{"compound": "a-Si₃N₄ surface bearing 4.3 NH₂ groups and 4.3 NH groups per nm²", "system": "tetrakis(ethylmethylamido)hafnium adsorbed on a full inhibitor layer of acetic acid (bound by AcOH + NH2* → C2H3O2* + NH3; 4.3 per nm²), 1.16 nm² cell, gas at 10 Pa", "method": "transition-state theory on r²SCAN+rVV10", "remark": "not checked against measurements; crowded by its periodic images; one patch of a glass that a learned potential made; the slab has a lower form; with estimated vibrations", "log10 θeq of the intact molecule at 250 °C, neglecting reactions": -7.9}
{"compound": "clean (0001) facet of Ru", "system": "tricarbonyl(trimethylenemethane)ruthenium adsorbed on a full inhibitor layer of thiophene (bound by thiophene → C4H4S*; 2.5 per nm²), less one molecule per cell,, 1.57 nm² cell, gas at 10 Pa", "method": "transition-state theory on optB88-vdW//r²SCAN+rVV10", "remark": "not checked against measurements; it binds more strongly between the inhibitors; with estimated vibrations", "log10 θeq of the intact molecule at 250 °C, neglecting reactions": -6.3}
{"compound": "methylated a-SiO₂ slab modeling SiOCH, bearing 2.8 Si-CH₃ groups and 1.4 OH groups per nm²", "system": "benzoic acid adsorbed, 1.45 nm² cell, gas at 10 Pa", "method": "transition-state theory on optB88-vdW//r²SCAN+rVV10", "remark": "not checked against measurements; one patch of a glass that a learned potential made; the slab may have a lower form", "log10 θeq of the intact molecule at 250 °C, neglecting reactions": -4.6}
{"compound": "clean (110) facet of W", "system": "Mo(CO)6 adsorbed on a full inhibitor layer of butylamine (bound by BuNH2 → C4H10N* + ½ H2; 6.1 per nm²), less one molecule per cell,, 1.48 nm² cell, gas at 10 Pa", "method": "transition-state theory on rev-vdW-DF2//r²SCAN+rVV10", "remark": "not checked against measurements; it binds more strongly between the inhibitors; rates may be too high at low temperature; with estimated vibrations", "log10 θeq of the intact molecule at 250 °C, neglecting reactions": -10.0}
{"compound": "TiN(100) (clean surface)", "system": "MoO2Cl2 adsorbed on a full inhibitor layer of butanal (bound by butanal → C4H7O* + ½ H2; 5.6 per nm²), 1.78 nm² cell, gas at 10 Pa", "method": "transition-state theory on rev-vdW-DF2//r²SCAN+rVV10", "remark": "not checked against measurements; it binds more strongly between the inhibitors; its electronic state is in doubt; rates may be too high at low temperature; with estimated vibrations", "log10 θeq of the intact molecule at 400 °C, neglecting reactions": -9.5}
{"compound": "amorphous Al2O3 with 7.2 OH per nm²", "system": "GaCl3 adsorbed on a full inhibitor layer of (dimethylamino)trimethylsilane (bound by SiMe3(NMe2) + H* → SiC3H9* + C2H7N; 2.7 per nm²), less one molecule per cell,, 1.11 nm² cell, gas at 10 Pa", "method": "transition-state theory on HSE06-D3(BJ)//r²SCAN+rVV10", "remark": "not checked against measurements; one patch of a glass that a learned potential made; the slab has a lower form; with estimated vibrations", "log10 θeq of the intact molecule at 250 °C, neglecting reactions": 0.0}
{"compound": "clean (111) facet of Cu", "system": "tricarbonyl(1,3-cyclohexadiene)ruthenium adsorbed, 0.88 nm² cell, gas at 10 Pa", "method": "transition-state theory on optB88-vdW//r²SCAN+rVV10", "remark": "not checked against measurements; a lower, reacted state exists", "log10 θeq of the intact molecule at 250 °C, neglecting reactions": -8.4}